Simulation summary

- MgZn3S2Se2 [Fmm2]: DFT-PBEsol cell volume per atom 21.6 Å3/atom
- MoFeIrPb [R3m]: PET-OMat-S (machine-learned potential) cell volume per atom 16.5 Å3/atom
- ordered CoGa0.75Al0.25 [R-3m], at p = 6 GPa: PET-MAD-S 1.6 (machine-learned potential) cell volume per atom 11.0 Å3/atom
- ordered Rb2Te0.5S0.5Se2 [Cm], biaxially strained by +1.6% in the (100) plane: DFT-HSE06 cell volume per atom 36.6 Å3/atom